Simulation summary

formula  system  theory  remark  minimum center–ligand bond length r(W–C) [Å]  largest W–C separation between centre and ligand [Å]  distance between W and P [Å]  minimum bond angle θ(C–W–C) [degrees]  widest C–W–C angle [degrees]  smallest ∠(C–W–P) [degrees]
gaseous W(CO)5(PMe3)⁻  doublet, anion of: pentacarbonyl(trimethylphosphine)tungsten  ωB97X-D3(BJ)  more diffuse functions might bind the anion more  2.008  2.042  2.548  90  177  87